Simulation summary

Formula & Symmetry & Theory & Mean plasma frequency [eV] \\
\hline
WTa$_3$BC$_3$ & No. 63 & r2SCAN+rVV10, from the Fermi surface & 5.57 \\
WRuP & Pnma & r2SCAN, from the Fermi surface & 3.24 \\
PuNi3-type ThFe3 & R-3m & r2SCAN, from the Fermi surface & 2.92 \\
GaIr$_2$Si & No. 225 & r2SCAN, from the Fermi surface & 6.45 \\
Ir$_2$Y & No. 194 & r2SCAN, from the Fermi surface & 1.74 \\
Ir$_2$MgLi & No. 225 & PBE, from the Fermi surface & 8.09 \\
GaRuY$_5$ & No. 5 & r2SCAN, from the Fermi surface & 1.11 \\
Zr$_2$HIBr$_5$ & No. 6 & r2SCAN, from the Fermi surface & 1.76 \\
ZnFe$_4$B$_4$ & No. 71 & r2SCAN, from the Fermi surface & 3.68 \\
Ni$_2$ZrYGe$_4$ & No. 71 & r2SCAN, from the Fermi surface & 3.17 \\
ZnCuCa$_2$ & No. 51 & r2SCAN+rVV10, from the Fermi surface & 4.22 \\
Sc$_2$BC$_2$ & No. 139 & r2SCAN, from the Fermi surface & 3.91 \\